Computed values

Crystal; Space group; System; Functional; Remark; Conduction-band effective mass [m_0]
monoclinic YNaPb₂S₄; P2/m; -; LAK; doubtful; 0.49
monoclinic ZrTeS₄; P2/m; -; r²SCAN+D3(BJ); doubtful; 0.51
tetragonal Ti₂RuNiBi₂; I4̄2d; on the lattice of Ti2RuNiSb2; DFT-PBEsol; -; 0.86
orthorhombic MgScNO; Pbcm; at 1.5 GPa; DFT-PBEsol; -; 0.61
orthorhombic Pb₄GaTaO₈; Cmmm; -; DFT-PBEsol; -; 0.33
monoclinic AlBNP; C2/m; at 10 GPa; r²SCAN+rVV10; -; 0.48
rhombohedral SrPtBr₆; R3̄; -; MS0; -; 1.87
cubic MgHfPb₂O₆; F4̄3m; -; r²SCAN+rVV10; -; 0.41
monoclinic CdGeCl₄; C2/m; -; rev-vdW-DF2; -; 0.63
tetragonal NaCaIrH₆; P4/nmm; -; DFT-PBEsol; -; 0.52
CoMn2TaO6; P1; -; DFT-r2SCAN; -; 2.52
trigonal Sr₂MgH₆; P3̄m1; +2% uniaxial strain along [11-20]; DFT-HSE06; doubtful; 0.39
monoclinic Rb₂Na₂Pb₄SbAs₃; Cm; -; DFT-r2SCAN; doubtful; 0.27
trigonal MgZnS₂; P3m1; -; DFT-r2SCAN; -; 0.22
trigonal BiFe₂F₉; P321; -; DFT-r2SCAN; "not the ground state; doubtful"; 6.83
triclinic CuAg₃Zn₂Si₂S₈; P1; +2% uniaxial strain along [010]; DFT-PBEsol; -; 0.20
HgCl; I4/mmm; -; r²SCAN+D3(BJ); -; 0.59
monoclinic C₅FeO₅; C2/c; at 3 GPa; LDA+U; -; 3.29
tetragonal InB₄N₅; I4̄; -; DFT-PBEsol; -; 0.63
C6H5FN2; P-1; -; rVV10; doubtful; 5.07
trigonal Ba₃SrGe₂O₆; P3̄m1; -; DFT-PBEsol; -; 0.72
monoclinic SrLuF₅; C2/c; -; BLYP; -; 0.59
KAgO2; Pmmm; -3% biaxial strain in the (001) plane, other dimensions held; DFT-HSE06; -; 0.70
monoclinic HgN₆; P2₁/c; -; rev-vdW-DF2; doubtful; 6.67
rhombohedral PTlF₆; R3̄; -; DFT-HSE06; doubtful; 0.72
rhombohedral B₄P₃As; R3m; -; DFT (LDA); -; 0.30
hexagonal SrHOI; P6₃mc; -; DFT-PBEsol; -; 0.32
monoclinic C₇H₃F₂As; P2₁/m; -; rVV10; -; 2.62
CdI2-type NiO₂; -; -; mTASK; -; 1.09
CH3SiNO; Pnma; on the lattice of CH3GeNO; HSE06+D3(BJ); -; 1.02
CaMo2O4; I41/amd; -; DFT-r2SCAN; -; 0.68
monoclinic CuAgSc₂S₃Te; Cm; -; DFT-HSE06; -; 0.83